Simulation summary

compound & system & functional & remark & ionisation potential averaged over the two faces [eV] & EA (average of both surfaces) [eV] & calculated energy band gap (counting any surface states) [eV] \\
\hline
unsupported 4-cation-layer ZrO$_{2}$ (100) slab cleaved from the antipolar Pbca phase & orientation given in the axes of a 10.1 × 5.3 × 5.1 Å cell, both faces clean & HSE06 on r2SCAN+rVV10 geometries & not checked against measurements; the k-mesh can miss a band edge & 8.12 & 2.95 & 5.17 \\
unsupported 8-cation-layer HfO$_{2}$ (011) slab cleaved from the antipolar Pbca phase & orientation given in the axes of a 10.0 × 5.2 × 5.0 Å cell, both faces clean & one-shot HSE06 on r2SCAN+rVV10 orbitals and geometries & not checked against measurements; the k-mesh can miss a band edge & 7.45 & 1.68 & 5.77 \\